Computed values

[r2SCAN with a full core hole] amorphous InGaZnO4 (cooled at 3 K/ps), O atom (of a hydroxyl; neighbours Zn at 1.97 Å (which has 4 O), Zn at 2.05 Å (4 O), In at 2.23 Å (6 O); H at 0.988 Å; 0.99 Å from the defect) at interstitial H (charge +1; as a hydroxyl; nearest metals In at 2.3 Å, Zn at 2.4 Å, Zn at 2.4 Å, Ga at 2.7 Å and In at 2.8 Å), 1 eV broadening, energy scale calibrated to ZnO's measured peak (remark: not checked against measurements; a learned potential made the glass; includes a lasting rearrangement of the glass): peak cross-section of the O K-edge absorption (1st of 2 peaks) = 1.16 Mb, peak cross-section of the O K-edge absorption (2nd of 2 peaks) = 1.15 Mb
[r2SCAN+rVV10] 6-atom Rh cluster on α-cristobalite SiO₂(101) at 4.9 F nm⁻², most favorable stacked or standing-up configuration: shortest Rh-Rh distance within the cluster = 2.43 Å, shortest distance to a surface O atom = 2.16 Å, net Bader charge on the cluster = 0.27 e, net Hirshfeld spin moment on the cluster = 7.9 μB, adhesion energy against the free cluster frozen in this shape (positive if bound) = 1.60 eV